{"formula": "cubic Al", "sg": "Fm-3m", "case": "interstitial O paired with Ru substituting for Al, pair at 2.23 Å in a cell of 108 lattice sites, no bridging host atoms, 3 Al in the first shell of O", "xc": "DFT (r2SCAN)", "change in the relaxation volume on pairing [Å³]": 3.8, "largest displacement of a host atom [Å]": 0.13, "Bader charge of Ru [e]": -3.04, "shortest Ru-Al distance [Å]": 2.54, "displacement of Ru off the lattice site [Å]": 0.37, "Bader charge of O [e]": -1.72}
{"formula": "cubic Cu", "sg": "Fm-3m", "case": "Mg-S complex formed by replacing two Cu atoms with one Mg and one S, separated by 2.63 Å, their lattice sites by 2.53 Å, 4 host atoms adjacent to both, 108-site supercell", "xc": "DFT (r2SCAN)", "change in the relaxation volume on pairing [Å³]": 0.7, "largest displacement of a host atom [Å]": 0.12, "Bader charge of Mg [e]": 1.54, "shortest Mg-Cu distance [Å]": 2.59, "displacement of Mg off the lattice site [Å]": 0.04, "Bader charge of S [e]": -0.85}
{"formula": "Ir", "sg": "Fm-3m", "case": "O-O pair (O off-centre on a vacant Ir site), 108-site supercell, 2.29 Å apart, on lattice sites 2.72 Å apart, sharing no host neighbours, one O beside 2 Ir, one O beside 3 Ir", "xc": "DFT (r2SCAN)", "change in the relaxation volume on pairing [Å³]": 0.0, "largest displacement of a host atom [Å]": 0.14, "Bader charge of O (the lower of its 2 distinct values) [e]": -0.77, "Bader charge of O (the higher of its 2 distinct values) [e]": -0.73, "shortest O-Ir distance (the lower of its 2 distinct values) [Å]": 1.91, "shortest O-Ir distance (the higher of its 2 distinct values) [Å]": 1.98}
{"formula": "cubic Mo", "sg": "Im-3m", "case": "interstitial-interstitial H–N complex, cell with 108 lattice sites, solute–solute distance 3.22 Å, 1 bridging host atom, H 4-fold and N 6-fold coordinated to Mo", "xc": "DFT (r2SCAN)", "change in the relaxation volume on pairing [Å³]": -0.1, "largest displacement of a host atom [Å]": 0.36, "Bader charge of H [e]": -0.52, "shortest H-Mo distance [Å]": 1.85, "Bader charge of N [e]": -1.51, "shortest N-Mo distance [Å]": 1.94}
{"formula": "Ru", "sg": "P63/mmc", "case": "H-H pair (interstitial H), 96-site supercell, 2.25 Å apart, sharing 3 host neighbours, each H beside 6 Ru", "xc": "DFT (r2SCAN)", "change in the relaxation volume on pairing [Å³]": 0.0, "largest displacement of a host atom [Å]": 0.06, "Bader charge of H [e]": -0.20, "shortest H-Ru distance [Å]": 1.91}
{"formula": "tetragonal CuAl2", "sg": "I4/mcm", "case": "Ti_Al–Ti_Al defect pair, θ phase, 96-atom host supercell, pair separation 2.92 Å, lattice-site separation 2.85 Å, 2 common host neighbors", "xc": "DFT (r2SCAN)", "change in the relaxation volume on pairing [Å³]": 0.0, "largest displacement of a host atom [Å]": 0.12, "Bader charge of Ti [e]": 1.11, "shortest Ti-Cu distance [Å]": 2.65, "displacement of Ti off the lattice site [Å]": 0.09}